First-principles data

chlorinated monoclinic HfO2(-111) surface with 2.3 terminal and 6.9 bridging Cl atoms per nm², Mo(CO)6 adsorbed, simulation cell cross-section 1.31 nm² by HSE06-D3(BJ)//r2SCAN+rVV10 (remark: not checked against measurements; includes the strain of a crowded layer) -> non-dissociative adsorption energy (negative if bound) -0.61 eV
TiN(100) (clean surface), reaction Si2Cl6 → SiCl3* + SiCl3* at a full inhibitor layer of aniline (bound by aniline → C6H6N* + ½ H2; 4.5 per nm²), cell footprint 1.78 nm², gas pressure set to 10 Pa by transition-state theory on optB88-vdW//r2SCAN+rVV10 (remark: not checked against measurements; a higher saddle may lie on the way; its electronic state is in doubt; other bonds change too; the inhibitors move aside, over an unknown barrier; with estimated vibrations) -> log10(k/s⁻¹) from the adsorbed state at 400 °C -9.5